Calculated properties

formula	symmetry	system	method	remark	result
amorphous In-Ga-Zn oxide (In:Ga:Zn = 2:3:1)	-	O atom (neighbours Ga at 1.84 Å (which has 4 O), In at 2.02 Å (4 O), In at 2.08 Å (5 O); 2.44 Å from the defect) at an O vacancy holding one H (charge +1; as H on metal; the missing O was bonded to 3 In and 1 Ga; nearest metals In at 2.3 Å, In at 2.4 Å, Ga at 2.4 Å, In at 2.5 Å and Ga at 2.8 Å)	HSE06 ΔSCF on r²SCAN geometries	not checked against measurements; a learned potential made the glass; without the cell's charged background, about 0.2 eV higher per unit of positive charge	O 1s chemical shift in binding energy, referenced to the average of all O sites in the defect-free film 0.55 eV
monoclinic HfO2(001) hydroxylated to 7.6 bridged OH groups/nm²	-	Cl atom (in Cl5Si2; bonded to Si; Cl-Si 2.23 Å) of the adsorbed product of the step O-H* + Si2Cl6 → O-Si(SiCl3)Cl2* + HCl (SiCl3 = trichlorosilyl), surface concentration Γ = 0.95 nm⁻²	PBEsol ΔSCF on r²SCAN+rVV10 geometries	its lab check passed, but had no case like this; the product may have lower forms	Cl 2p3/2 binding energy (referenced to the vacuum level of the adsorbate-free surface, calibrated to one measured line) 203.21 eV
aluminum nitride (AlN)	#216	Sb_N at the (111) intrinsic stacking fault, net charge 0 e	r²SCAN (VASP)	-	antimony Bader net charge at the nearest site to the fault plane -2.1 e; minimum Sb–Al separation for the site nearest the fault plane 2.352 Å; distance of the Sb atom from its nominal position when occupying the site nearest the fault plane 0.03 Å; antimony Bader net charge away from the fault (bulk-like site) -2.1 e; minimum Sb–Al distance far from the fault plane 2.346 Å; off-center displacement of Sb far from the fault 0.02 Å
anatase (titanium dioxide)	-	zinc-for-titanium substitution, overall spin moment 1 μB when the defect charge is +1, 0 μB when it is 0	HISS	the same atoms are lower as another defect; such values missed their lab check	photoluminescence linewidth at 0 K for recombination of a conduction-band electron with the defect in charge state +1 0.65 eV
a-SiBCN (8 at.% H, Si28B24N54C8H10 supercell)	-	reaction Si-N + CH3OH → Si-OCH3 + H-N of one molecule with one Si-N bond, one scissile bond of 1.84 Å chosen for a low-energy transition state and product, 4 N around the attacked Si, 3 Si around the leaving N at 108° and 129° to the scissile bond	transition-state theory on r²SCAN+rVV10	not checked against measurements; the glass is a bond-switching model; this glass's gap and easiest reactions may be those of defects; no tunnelling or back reaction	log10(k/s⁻¹) at 400 °C, with the molecule already next to the bond 9.5; log₁₀ of the pseudo-first-order rate constant per bond in s⁻¹, in equilibrium with gas at 1 bar and 400 °C 8.5; log10(k/s⁻¹) at 900 °C, with the molecule already next to the bond 10.8; log₁₀ of the pseudo-first-order rate constant per bond in s⁻¹, in equilibrium with gas at 1 bar and 900 °C 6.9
zircon (ZrSiO4)	-	hydrogen interstitial, charge +1, C1 symmetry, local vibrational mode: the highest of 4, mainly a stretch of O-H	PBEsol at r²SCAN's lattice	rough, as the stretch pulls hard on its neighbours	harmonic frequency ω 2816 1/cm
Os/θ-TaN(0001) (single adatom, clean Ta-terminated surface)	-	-	rev-vdW-DF2	-	shortest distance to an Ta atom at the transition state of the lowest-barrier hop 2.41 Å; height above the topmost atom of the clean surface at the saddle point of the lowest-barrier hop 1.84 Å; Bader charge at the transition state of the lowest-barrier hop -1.04 e; magnitude of the adatom's Hirshfeld spin moment at the transition state of the lowest-barrier hop 0.00 Bohr magnetons
a-GaZnO (Ga:Zn = 2:1)	-	O atom (neighbours Ga at 1.89 Å (which has 4 O), Zn at 1.91 Å (3 O), Ga at 2.03 Å (3 O); 2.69 Å from the defect) at an O vacancy (charge 0; the missing O was bonded to 2 Ga and 1 Zn; nearest metals Ga at 1.5 Å, Ga at 1.7 Å, Zn at 2.6 Å, Zn at 3.2 Å and Ga at 3.6 Å)	r²SCAN with a full core hole	such values missed their lab check; a learned potential made the glass	O K-edge absorption onset shift relative to the same atom without the defect -0.30 eV; change in oxygen K-edge X-ray absorption centroid energy from that of the same atom without the defect -0.06 eV
fluorinated (111)-oriented slab of bixbyite In2O3 with 3.4 × 10¹⁴ fluorine atoms per cm²	-	ligand transfer F* + SnCl4 → Cl* + SnFCl3, which hands Cl to a top In atom (originally bonded to 3 O and 3 F), in-plane supercell area: 1.78 nm2	ωB97M-V//r²SCAN+rVV10	not checked against measurements; the reagent may bind far more strongly at the surface's O	reactant adsorption energy before reaction (negative means binding) -1.96 eV
rock salt AlN with P on 4.17% of the anion sites	-	Al48P2N46 cell at its equilibrium lattice parameters	r²SCAN+rVV10	-	cell volume normalized per cation site 17.08 Å3
W substituting for Al at the Σ3 (111)[1-10] symmetric tilt grain boundary in CsCl-type NiAl	-	solute coverage 1.76 atoms/nm²	RPBE	not checked against measurements	energy of segregation from the same kind of site in bulk NiAl to the most stable site (negative if bound) -0.57 eV
CH3CH2I(ads) → C2H5(ads) + I(ads) on Ru(0001) at an O precoverage of 9.8 nm⁻²	-	periodic surface cell of 1.02 square nanometres	harmonic transition-state theory on RPBE//rev-vdW-DF2	the layer rearranges into a higher form than its reference, and a lower one may exist; a structure isn't fully relaxed	log10 of the backward rate constant in site⁻¹ s⁻¹ at 300 °C and unit coverages 7.3
H_i defect in amorphous In-W-Zn oxide, cation ratio In:W:Zn = 3:1:2	-	site average	HSE06 (relaxed in HSE06) + transition-state theory with r²SCAN prefactors	a learned potential made the glass; not checked against measurements; in r2SCAN it would probably ionise first at some sites	log10 of the jump rate in Hz at 100 °C, lowest-barrier H hop between metal neighbours, charge state -1 1.1; log10 of the jump rate in Hz at 250 °C, lowest-barrier H hop between metal neighbours, charge state -1 4.5; log10 of the jump rate in Hz at 400 °C, lowest-barrier H hop between metal neighbours, charge state -1 6.4
monoclinic ZrO2(-111) hydroxylated with 2.3 terminal and 2.3 bridging OH plus 2.3 H2O per nm²	-	etch step *Zr + *OH + HCl(g) + H2O(g) → *Zr-Cl + H2O(g) + H2O(g) (HCl turning OH into H2O, with H2O as the proton's relay), lateral cell size: 1.33 nm²	HSE06-D3(BJ)//r²SCAN+rVV10	not checked against measurements; no saddle was found; the barrier from the intact adsorbed state is unknown	maximum energy increase from any state to any later state along the reaction path, counting desorption 1.54 eV
an O vacancy near the interface of amorphous SiO2 on β-Ga2O3(-201)	-	1.0 Å into the β-Ga2O3 from interface 1, at a site bonded to 3 Ga + 1 Si, Fermi level at the VBM of β-Ga2O3, against O2 molecules	HISS	one site in one model; not checked against measurements	defect formation energy in charge state +1 2.26 eV; defect formation energy in charge state 0 6.47 eV
gaseous [GaBr3]2	-	name: gallium tribromide dimer	binary-encounter-Bethe (BEB) theory on G0W0 levels//ωB97X-D3(BJ)	this method missed its lab check	maximum total electron ionization cross section σ_max 29.3 Å²
4H-silicon carbide	-	rhenium-for-silicon substitution, 4H polytype, charge +1, spin 1, on the quasi-cubic site of Si, about C3v symmetry, nucleus: C with 4 Si at 1.87 to 1.89 Å, 4.38 Å from the atom with the most spin, mean of 6 alike	r²SCAN on HSE06 geometries	in a test radical the isotropic part was over 25% off the all-electron value	carbon-13 contact hyperfine coupling 1.54 MHz; ¹³C anisotropic hyperfine parameter b (A∥ = a + 2b) 0.40 MHz
layered hexagonal ZnO, held flat, with Al substituted on 4.17% of cation sites and 2.08% of cation sites left vacant for charge compensation	-	0 GPa, Zn45Al2O48 quasirandom supercell, single configuration	r²SCAN+rVV10	-	cell volume normalized per cation site 22.20 Å3; ratio of lattice constants c/a 1.300
TiAlN2 (titanium aluminum nitride)	#141	C bound to the Al vacancy, C coordinated by 1 N, host N off-site, including the vacancy formation energy, C supplied by CH4 with H2 given off, μ_Al of elemental Al	PBEsol on rescaled r²SCAN geometries	not checked against measurements; a site further from the vacancy may bind it more	solution energy without ZPE correction 7.57 eV; heat of solution with the ZPE correction calculated in r2SCAN 7.05 eV
V_Si near the interface of SiO2 on strain-relaxed Si0.25Ge0.75(001)	-	d = 8.0 Å from interface 1 into Si0.25Ge0.75, Ge_3Si_1 coordination, Fermi level at the Si0.25Ge0.75 valence-band maximum, Si reference	r2SCAN	one site in one model; includes a wider rearrangement of the stack; not converged with the cell's size; not checked against measurements	defect formation energy in charge state 0 3.08 eV; defect formation energy in charge state -1 3.08 eV; defect formation energy in charge state -2 3.27 eV; defect formation energy in charge state -3 3.90 eV
amorphous Ga-Zn oxide (Ga:Zn = 1:1)	-	O atom (bonded to 2 Ga and 2 Zn; 3.59 Å from the defect) at an O vacancy (charge 0; the missing O was bonded to 1 Ga and 2 Zn; nearest metals Zn at 1.4 Å, Ga at 1.7 Å, Zn at 1.9 Å, Ga at 3.1 Å and Ga at 3.4 Å)	r2SCAN	not checked against measurements; a learned potential made the glass; with the core hole its sign may differ	initial-state contribution to the O 1s binding energy shift from the average over O atoms in the defect-free film 0.51 eV; initial-state O 1s core-level binding energy shift relative to the same atom in the defect-free structure 0.05 eV
[VO(C6H5O7)(OH)(H2O)]⁻(aq)	-	distorted octahedral, singlet, ligand bound by 1 alcohol O and 2 carboxyl O, protonated at carboxyl O; ligand, in any protonation state: citrate	ωB97M-V/SMD//B3LYP-D4 with no outer waters	-	E_HOMO -9.996 eV; ε_LUMO (orbital may be diffuse) -0.725 eV; continuum solvation energy -268.2 kJ mol⁻¹; electric dipole moment with respect to the center of mass 9.20 D
freestanding (110)-oriented Hf0.5Zr0.5O2 thin film 8 cation layers thick, cut from the ferroelectric orthorhombic Pca2_1 phase	-	polar c axis, alternating Hf and Zr planes, 1 O adsorbed as peroxide on each surface per 37 Å² cell	r²SCAN+rVV10	not checked against measurements	average cation Bader charge in cation layer 1 from the surface (averaged over both surfaces) 2.62 e; average cation Bader charge in cation layer 2 from the surface (averaged over both surfaces) 2.66 e; average cation Bader charge in cation layer 3 from the surface (averaged over both surfaces) 2.68 e; average cation Bader charge in cation layer 4 from the surface (averaged over both surfaces) 2.67 e
SiI3CH3* → CH3* + SiI3* on the Si-terminated HfSi(210) surface (b < c < a)	-	-	RPBE//rev-vdW-DF2	not checked against measurements; an adsorbate has partly split	ΔE_rxn (species adsorbed separately) 0.29 eV